Formula; Symmetry; System; Method; Remark; Result
beta-Ga2O3; -; In_Ga-V_O complex, charge 0, on the O site with 3 Ga at 1.84 to 1.94 Å and the Ga site with 4 O at 1.84 to 1.87 Å, atom: In with 3 O at 2.06 to 2.12 Å and 1 Ga at 2.56 Å, part of the defect; r²SCAN; -; ground-state q_Bader(In) 1.26 e
amorphous InGaZnO4 with 6.9 OH groups/nm²; -; "surface In atom (bonded to 4 O, and to 2 F of the adsorbate; 1.2 Å below the adsorbate-free surface's top heavy atom) beside reacted ClF3 (split into ClF2O (with O from the slab, on In) and F (on In)), 0.86 nm⁻² coverage"; r2SCAN on r2SCAN+rVV10 geometries; "one small patch, and a learned potential made the glass; the surface is metastable, as it has a lower form; other products may be lower"; "Bader atomic charge q(In) in the electronic ground state 2.02 e; Bader charge of In with the core hole (hole charge included) 2.49 e"
bixbyite In2O3; Ia-3; Ge on In's site next to N on O's site, charge 0, on the In site with 6 O at 2.18 Å; r²SCAN; -; "net Bader charge of one indium atom located 3.4 Å from the centre of the defect 1.93 e; mean Bader charge on 2 O atoms at 3.4 Å from the defect centre -1.29 e; net Bader charge of one indium atom located 3.5 Å from the centre of the defect 1.93 e; net Bader charge of one oxygen atom located 3.5 Å from the centre of the defect -1.29 e; net Bader charge of one oxygen atom located 3.7 Å from the centre of the defect -1.29 e; net Bader charge of one indium atom located 4.1 Å from the centre of the defect 1.93 e"
cubic InP; F-43m; Sb_In, charge +2, atom: In with 4 P at 2.54 to 2.63 Å, 4.2 Å from the defect; r²SCAN; -; "ground-state q_Bader(In) 0.82 e; shift in the QTAIM atomic charge of In from its value in the defect-free crystal 0.00 e"
clean Al(111); -; "In atom (in C2H6In; bonded to 2 C, and to 2 Al of the surface) of reacted InMe3 (split into C2H6In (on Al) and CH3 (on Al)), 0.91 nm⁻² coverage"; r2SCAN on r2SCAN+rVV10 geometries; other products may be lower; "Bader atomic charge q(In) in the electronic ground state 0.63 e; Bader charge of In with the core hole (hole charge included) 0.46 e; Bader electrons gained by the adsorbate upon core-hole creation (overestimates the charge transfer) 1.14"
clean Cu(111); -; "In atom (in CH3In; bonded to C, and to 3 Cu of the surface) of reacted InMe3 (split into CH3In (on Cu) and 2 × CH3 (on Cu)), 1.14 nm⁻² coverage"; r2SCAN on r2SCAN+rVV10 geometries; other products may be lower; "Bader atomic charge q(In) in the electronic ground state 0.68 e; Bader charge of In with the core hole (hole charge included) 0.56 e; Bader electrons gained by the adsorbate upon core-hole creation (overestimates the charge transfer) 1.10"
Mo; Im-3m; indium on the molybdenum sublattice at the γus configuration for (112) slip by 1/2[11-1]; r²SCAN; -; "Bader charge on In at the site closest to the fault plane -0.11 e; dNN(In), site closest to fault plane 2.762 Å; QTAIM charge of In at a site remote from the fault -0.08 e; shortest interatomic distance to In at a site far from the fault 2.805 Å; defect relaxation volume away from the fault, in the bulk-like region 3.9 Å3"
In adatom on free-standing single-layer 1H-MoS2 with a 21.8° tilt boundary of 5- and 7-fold rings containing Mo-Mo bonds; -; as adsorbed; r2SCAN+rVV10; -; "q_Bader(In) 0.66 e; Hirshfeld spin population of In, N↑ − N↓ 0.00 μB; net spin magnetization 1 μB; minimum In–S distance 2.95 Å; minimum In–Mo distance 3.38 Å"
bare, unpassivated (110) NiAl; -; "In atom (in C2H6In; bonded to 2 C, and to 2 Ni and 2 Al of the surface) of reacted InMe3 (split into C2H6In (on Al and Ni) and CH3 (on Al and Ni)), 1.08 nm⁻² coverage"; r2SCAN on r2SCAN+rVV10 geometries; other products may be lower; "Bader atomic charge q(In) in the electronic ground state 0.82 e; Bader charge of In with the core hole (hole charge included) 0.84 e; Bader electrons gained by the adsorbate upon core-hole creation (overestimates the charge transfer) 0.93"
added In atom in a-InGaZnO4; -; charge q = +3, average of all cells; r²SCAN; a learned potential made the glass; "Bader atomic charge of In at the migration starting point 1.93 e; initial-state total magnetic moment for migration 0 μB; nearest-neighbor distance of In in the initial state of migration 2.05 Å; strain energy of the amorphous host at the initial state of the hop 4.84 eV"
an extra In atom in organosilicate glass (SiCOH) with two methyl groups to three Si; -; charge +1, mean over cells; r²SCAN; the glass is a bond-switching model; "Bader atomic charge of In at the migration starting point 0.91 e; initial-state total magnetic moment for migration 0 μB; nearest-neighbor distance of In in the initial state of migration 2.67 Å; strain energy of the amorphous host at the initial state of the hop 0.30 eV"
one In atom on free-standing graphene with a divacancy; -; where it lands; r2SCAN+rVV10; -; "q_Bader(In) 0.69 e; Hirshfeld spin population of In, N↑ − N↓ 0.00 μB; net spin magnetization 0 μB; minimum In–C distance 2.76 Å"
bare TiN(100); -; In atom (bonded to 3 C, and to N of the surface) of intact adsorbed InMe3, coverage 0.86 per nm²; r2SCAN on r2SCAN+rVV10 geometries; the hole is probably overscreened in this small cell; "Bader charge of In with the core hole (hole charge included) 1.52 e; Bader electrons gained by the adsorbate upon core-hole creation (overestimates the charge transfer) 0.46"
added In atom in a-Ta2N; -; relaxation started from the biggest holes in the network, averaged over sites; r²SCAN; a learned potential made the glass; "QTAIM charge of In at the equilibrium position -0.42 e; QTAIM atomic volume of In at the equilibrium position 19.8 Å3; In magnetic moment at the energy minimum 0.0 μB; first-neighbour distance of the In atom at its local energy minimum 2.64 Å"
bare Si(100), with buckled dimers (p(2×2)); -; In atom (bonded to 2 Si of the surface) of reacted InCl3 (split into In (on Si) and 3 × Cl (on Si)), coverage 0.85 per nm²; r2SCAN on r2SCAN+rVV10 geometries; "other products may be lower; less sure, as electrons probably drifted into a level that the hole pulls down"; "Bader charge of In with the core hole (hole charge included) 0.73 e; Bader electrons gained by the adsorbate upon core-hole creation (overestimates the charge transfer) 0.69"
clean Ru(0001); -; "In atom (in CH3In; bonded to C, and to 3 Ru of the surface) of reacted InMe3 (split into CH3In (on Ru) and 2 × CH3 (on Ru)), 0.99 nm⁻² coverage"; r2SCAN on r2SCAN+rVV10 geometries; other products may be lower; "Bader atomic charge q(In) in the electronic ground state 0.67 e; Bader charge of In with the core hole (hole charge included) 0.59 e; Bader electrons gained by the adsorbate upon core-hole creation (overestimates the charge transfer) 1.06"
AlN; P6_3mc; In replacing Al at the I2 fault, (0001) plane,, q = 0; r²SCAN; -; "Bader charge on In at the site closest to the fault plane 1.52 e; dNN(In), site closest to fault plane 2.096 Å; QTAIM charge of In at a site remote from the fault 1.56 e; shortest interatomic distance to In at a site far from the fault 2.093 Å; defect relaxation volume away from the fault, in the bulk-like region 8.9 Å3"
isolated In atom on suspended single-layer h-BN containing a V_B, strained 2% biaxially in tension; -; as adsorbed; r2SCAN+rVV10; -; "q_Bader(In) 1.58 e; Hirshfeld spin population of In, N↑ − N↓ 0.00 μB; net spin magnetization 0 μB; minimum In–N distance 1.97 Å"
CuAu-I ordered InGaAs2; P-4m2; interstitial As, In and Ga in alternate (001) planes (the real alloy is mostly random), charge +1, atom: In with 4 As at 2.63 to 2.69 Å, 4.1 Å from the defect; r²SCAN; -; "ground-state q_Bader(In) 0.70 e; shift in the QTAIM atomic charge of In from its value in the defect-free crystal -0.01 e"
Co; P6_3/mmc; cleavage along a (0001) plane doped with In at Co sites, In coverage 4.78 atoms nm⁻² or 1 per 4 primitive 1×1 cells of the plane, no net cell charge, cut through a 1.98 Å interlayer gap, In embedded in the bulk before separation; GGA-PBEsol; -; "In Bader charge 0.36 e; minimum In-Co distance 2.457 Å; magnetic moment on the In atom 0.09 μB; length increase ΔL perpendicular to the sheet 0.23 Å"
NiSi; Pnma; In_i diffusion, cell setting with b < a < c; r²SCAN; -; "Bader charge of In in the lowest-energy configuration 0.53 e; In magnetic moment in the lowest-energy configuration 0.0 μB; relaxation volume in the lowest-energy state 27.4 Å3; closest In-Ni contact in the lowest-energy structure 2.48 Å; closest In-Si contact in the lowest-energy structure 2.53 Å"
hydroxylated alpha-phase Al2O3 (0001) with 15.3 × 10¹⁴ bridging OH groups per cm²; -; In atom (bonded to 3 Cl, and to 2 O of the surface) of intact adsorbed InCl3, 0.73 nm⁻² coverage; r2SCAN on r2SCAN+rVV10 geometries; -; "Bader atomic charge q(In) in the electronic ground state 1.80 e; Bader charge of In with the core hole (hole charge included) 2.18 e; Bader electrons gained by the adsorbate upon core-hole creation (overestimates the charge transfer) 0.23"